CaGeO3 wollastonite in P-1 by Boltzmann equation in r2SCAN -> proportion of κL due to wave-like phonon tunnelling at room temperature (Boltzmann equation, r2SCAN) 21.44 %, ratio of maximum to minimum directional lattice thermal conductivity at room temperature from the Boltzmann transport equation with the r2SCAN functional 1.37, minimum over directions of the r2SCAN lattice thermal conductivity (LTC) at room temperature 2.30 W/m-K, ⟨Γ/ω⟩ (phonon BTE, r2SCAN, 300 K) 3.94 %, Tr(κL)/3 at room temperature from DFT (r2SCAN) and the Boltzmann transport equation 2.70 W/m-K